Computed values

Ni2GeTe5 (space group R-3m)
functional: r²SCAN+rVV10
formation energy: -0.19 eV/atom

hexagonal Cu5C2S (space group P63mc, hexagonal)
functional: r²SCAN
formation energy: 0.20 eV/atom

monoclinic Ni2CuSi2 (space group C2/c, monoclinic)
functional: r²SCAN
formation energy: -0.36 eV/atom

monoclinic Zn2TiTe4 (space group Cm, monoclinic)
functional: r²SCAN+rVV10
formation energy: -0.62 eV/atom

monoclinic Ga5RuO4 (space group C2/m, monoclinic)
functional: r²SCAN
formation energy: -1.45 eV/atom

rhombohedral MnFeO3 (space group R3, rhombohedral)
functional: r²SCAN
formation energy: -1.87 eV/atom

monoclinic SrNb2O4 (space group P21/c, monoclinic)
functional: r²SCAN
formation energy: -2.89 eV/atom

orthorhombic MgInSi (space group Cmcm, orthorhombic)
functional: r²SCAN
formation energy: -0.04 eV/atom

BaVC (space group P2/c)
functional: r²SCAN
formation energy: -0.33 eV/atom

orthorhombic AgAsSe3 (space group Cmce, orthorhombic)
functional: r²SCAN+rVV10
formation energy: -0.07 eV/atom

tetragonal MnGa3 (space group P42/mnm, tetragonal)
functional: r²SCAN
formation energy: -0.09 eV/atom

Ca2MgCdAs2Cl2 (space group P3m1)
functional: r²SCAN
formation energy: -1.59 eV/atom